## Zn$_4$AsS$_2$Cl (space group I$\bar{4}$, #82)
HSE results
formation energy per atom: -0.78 eV atom⁻¹

## Ge$_5$Te$_2$S$_8$ (space group P$\bar{4}$, #81)
r²SCAN results
formation energy per atom: -0.31 eV atom⁻¹

## ThSi (space group I4$_1$/amd, #141)
r2SCAN+rVV10 results
formation energy per atom: -0.69 eV atom⁻¹
measured: ThSi (Pnma): formation enthalpy -126 kJ/mol (298 K)

## trigonal ordered Ba0.5Sr0.5Mg2N2 (space group #164)
r²SCAN results
formation energy per atom: -0.81 eV atom⁻¹

## IrRu$_7$O$_{16}$ (space group Immm, #71)
r²SCAN results
formation energy per atom: -1.17 eV atom⁻¹

## Zr$_{10}$Y$_9$N$_{20}$ (space group R$\bar{3}$m, #166)
r²SCAN results
formation energy per atom: -1.92 eV atom⁻¹

## Sc$_4$Fr$_2$O$_7$ (space group P2$_1$/c, #14)
r2SCAN+rVV10 results
formation energy per atom: -3.28 eV atom⁻¹

## MgWO$_4$·H$_2$O (space group P$\bar{1}$, #2)
r²SCAN results
formation energy per atom: -2.08 eV atom⁻¹

## Sc$_{31}$CuSe$_{32}$S$_{16}$ (space group C2/m, #12)
r2SCANh results
formation energy per atom: -2.02 eV atom⁻¹

## Ga$_{32}$As$_{31}$ (space group P$\bar{4}$3m, #215)
r2SCAN+rVV10 results
formation energy per atom: -0.39 eV atom⁻¹

## Ti$_3$Pb$_2$Sr$_2$O$_{10}$ (space group Imm2, #44)
r²SCAN results
formation energy per atom: -2.90 eV atom⁻¹

## Bi$_7$ZnBePd$_{15}$ (space group P1, #1)
r²SCAN results
formation energy per atom: -0.24 eV atom⁻¹